First-principles data

r2SCAN gives the (010) surface of Ti<sub>2</sub>WCu<sub>4</sub>Al [P2<sub>1</sub>/m, monoclinic] (6.7 Å thick film) a work function of 3.88 eV. HSE06 predicts that the (11-20) surface of Au<sub>3</sub>Cu [R-3m, rhombohedral] (8.5 Å thick film) has a theoretical band gap of 0.00 eV. In experiments on bulk Au3Cu (ordered L1_2, Pm-3m), the band gap is 0 eV (metallic, no gap). SevenNet-l3i5 (machine-learned potential) predicts that a neutral F<sub>i</sub> center in Cd<sub>4</sub>Zn<sub>4</sub>SSe<sub>7</sub> [P3m1, trigonal] (48-atom cell, chemical potentials of the pure elements) has a formation energy of -1.99 eV. HSE06 predicts that a Te<sub>As</sub> center in B<sub>4</sub>P<sub>2</sub>AsSb [P-4m2, tetragonal] (1-in-8 replacement) (remark: doubtful: it includes the strain energy of another functional's geometry) has a substitution energy of 2.82 eV.